Computed values

formula; space group; case; theory; remark; result
amorphous SiO2 with 4.1 OH per nm²; -; full inhibitor layer of trichloro(propyl)silane (bound by Si(nPr)Cl3 + H* → SiC3H7Cl2* + HCl), 1.45 nm² cell, 2.8 molecules per nm²; HSE06-D3(BJ)//r2SCAN+rVV10; "r2SCAN+rVV10 missed its lab check on layers' densities and losses; one patch of a glass that a learned potential made; the slab has a lower form; this layer may not form"; "average ΔE of reaction per molecule -0.56 eV; adsorption reaction energy of the weakest-bound molecule in the layer (negative = exothermic) -0.48 eV"
reaction NiCp2* → Ni(Cp)* + (Cp)* on Si-terminated NiSi2(111); -; -; harmonic transition-state theory on r2SCAN+rVV10//rev-vdW-DF2; "the same calculation in rev-vdW-DF2 missed its lab check on barriers; DFT didn't follow the whole path"; "log10 of the rate constant of the forward reaction in s⁻¹ at 200 °C 7.7; log10 of the rate constant of the forward reaction in s⁻¹ at 300 °C 8.7; log10 of the rate constant of the forward reaction in s⁻¹ at 400 °C 9.4; log₁₀(k_−1/s⁻¹), reverse step, per site with θ = 1 for each reacting adsorbate, T = 300 °C -8.9; log₁₀ of the surface reaction probability per collision from the gas phase at 300 °C -1.6"
a free-standing (-111) film of 3 cation layers cut from monoclinic (P21/c) ZrO2; -; with 4 H2O taken up on each face per 44 Å² cell; r2SCAN+rVV10; "not checked against measurements; some molecules are loosely bound and turn easily; sensitive to the arrangement of H"; "mean bond distance of OH bridging 2 cations on the side with the lower vacuum level 2.19 angstrom; mean QTAIM charge of OH bonded to 2 cations at the surface with the lower vacuum energy level -0.70 e; mean Bader charge of H2O bound to no cations (at the face with the lower vacuum level) -0.01 e; average bond length of H2O bonded to 1 cation on the surface with the lower vacuum level 2.35 angstrom; mean q_Bader of H2O bound to 1 cation (face with lower E_vac) 0.00 e"
gas-phase ion-pair formation e⁻ + As(NMe2)3 → As(NMe2)2⁺ + NMe2⁻ + e⁻; -; -; r2SCAN-D4//ωB97X-D3(BJ); not checked against measurements; thermochemical threshold at 0 K 7.56 eV
Cu single atom + 2 V_S2 (adjacent columns) in free-standing 1H-MoS2 monolayer; -; -; r2SCAN+rVV10; "this method missed its lab check; a lower state that displaces an atom of the sheet isn't counted"; "adsorption energy at the most stable site, relative to the isolated atom (positive = bound) 3.52 eV; most favorable site energy measured from bulk copper 0.61 eV; lowest-energy-site energy with respect to an adatom on the pristine monolayer -1.74 eV"
metal–ferroelectric–metal stack (P4mm KNbO3 (001) film, RhAl (001) electrodes with Rh termination, short-circuited); -; 17 cation planes thick, ending in NbO2, CsCl-type RhAl strained to fit the film, abrupt single-domain model, planes counted from the interface that the polarization points away from; r2SCAN+rVV10; "not checked against measurements; the electrode is strained by up to 5.6%"; "out-of-plane polar offset Δz(cation–anion) at cation plane 1 0.07 angstrom; out-of-plane polar offset Δz(cation–anion) at cation plane 2 0.11 angstrom; out-of-plane polar offset Δz(cation–anion) at cation plane 3 0.14 angstrom; out-of-plane polar offset Δz(cation–anion) at cation plane 4 0.09 angstrom; out-of-plane polar offset Δz(cation–anion) at cation plane 5 0.14 angstrom; out-of-plane polar offset Δz(cation–anion) at cation plane 6 0.08 angstrom"
an adlayer of NH on Si-terminated hexagonal MoSi2(10-11); -; 1.07 nm² cell; optB88-vdW//rev-vdW-DF2; "not checked against measurements; the surface itself rearranges"; "mean formation energy per adsorbate at 13.1 per nm², against NH3(g) and H2(g) -0.56 eV; mean formation energy per adsorbate at 15.9 per nm², against NH3(g) and H2(g) -0.49 eV"
amorphous InGaZnO4 cooled from the melt at 270 K/ps; -; "Ga atom (bonded to 5 O; 3.68 Å from the defect) at an O vacancy holding two H (charge 0; as two H on metals; the missing O was bonded to 3 Zn; nearest metals Zn at 1.6 Å, Zn at 2.1 Å, Zn at 2.3 Å, Zn at 3.1 Å and In at 3.7 Å)"; r2SCAN meta-GGA; "not checked against measurements; a learned potential made the glass; with the core hole its sign may differ"; "Ga 1s BE shift (initial state only) vs. mean Ga BE of the defect-free film 0.29 eV; Ga 1s binding energy shift in the initial-state approximation, relative to the same atom without the defect 0.00 eV"
gas-phase reaction Ti(OtBu)4 + HF → TiF(OtBu)3 + tBuOH; -; -; ωB97M-V//PBE0-D3(BJ); not checked against measurements; "ΔH(298 K) of reaction -41.1 kJ mol⁻¹; Δ_rG (298 K, 1 bar) -50 kJ mol⁻¹; Δ_rG (500 K, 1 bar) -59 kJ mol⁻¹; Δ_rG (700 K, 1 bar) -68 kJ mol⁻¹"
an isolated pair of neutral Hf and Ir atoms; -; lowest electronic state found, the interaction energy over the bare nuclei's repulsion; scalar-relativistic r2SCAN; "not checked against measurements; lacks spin-orbit coupling, which matters here"; "screening function φ(1.1 Å) 0.00222; screening function φ(1.2 Å) 0.00144; screening function φ(1.3 Å) 0.000907; screening function φ(1.4 Å) 0.000542; screening function φ(1.5 Å) 0.000292; screening function φ(1.6 Å) 0.000121"
cubic CaF2; -; B in an interstitial position; DD-RSH-CAM; "a lower state may be missing; the host's gap may be too wide; this method missed its lab check"; "(3−/1−) charge transition level above the VBM 11.74 eV; (3−/1−) charge transition level below the CBM 1.60 eV"
the gas-phase dissociation SbH2(OEt) → SbH(OEt) + H; -; -; ωB97M-V//ωB97X-D3(BJ); not checked against measurements; bond dissociation energy (BDE) at 0 K 2.73 eV
rutile SnO2; P42/mnm; Al on Sn's site next to a vacancy of O, in its lowest form at each charge; DD-r2SCAN; "the supercell may bias an open shell's anisotropy; not checked against measurements"; "formation energy shift per percent of tensile biaxial (001) strain, q = +2, at E_F = E_V 92 meV/%; strain sensitivity of the defect formation energy under [100] uniaxial tensile stress, signed minimum over orientations (q = +2, Fermi level at VBM) 16 meV/%; maximum strain derivative of the defect formation energy over orientations, uniaxial tension along [100], charge state +2, Fermi level at the VBM 20 meV/%"
non-crystalline In-Zn oxide of metal composition In:Zn = 1:5; -; "11 O atoms (those within 4 Å of the defect) at an O vacancy (charge 0; the missing O was bonded to 1 In and 4 Zn; nearest metals Zn at 1.7 Å, Zn at 1.7 Å, In at 2.3 Å, Zn at 2.3 Å and Zn at 2.4 Å)"; r2SCAN meta-GGA; "not checked against measurements; a learned potential made the glass; it may ionize in a larger cell"; initial-state contribution to the mean oxygen 1s binding-energy shift from the same atoms in the absence of the defect -0.02 eV
bare wurtzite ZnO(10-10); -; ordered monolayer of the phosphonic acid C18H39O3P (R-PO(OH)2 → RPO3H* + H*, R = octadecyl, H* on a surface anion), 3.98 molecules per nm², 2 per cell; optB88-vdW on rev-vdW-DF2 geometries; "this kind of calculation missed its lab check; such changes were mostly too negative; a proton has passed between the heads, so the equation gives their average form"; vacuum level shift ΔE_vac on coating, excluding band bending -0.33 eV
SiF3⁻ + GeH3 channel of dissociative attachment to Si(GeH3)F3 in the gas phase; -; -; ωB97M-V//ωB97X-D3(BJ); not checked against measurements; thermochemical threshold at 0 K 0.87 eV